ZnO in I4/m, no. 87; HISS; computed direct gap Eg,dir: 3.670 eV [observed: ZnO (wurtzite, P63mc): band gap 3.4 eV (300 K)]
ordered MgSbS2Br0.5Cl0.5 in Cm, no. 8; PBEsol; computed direct gap Eg,dir: 2.008 eV
VWRhNi in Pmmm, no. 47; r²SCAN; vt (polycrystal): 3.111 km/s; Debye temperature derived from elastic moduli: 438.4 K
ZnP2 in P63/mmc; PBEsol (remark: doubtful); density of states within about 0.2 eV of the Fermi energy: 0.338 states/eV per atom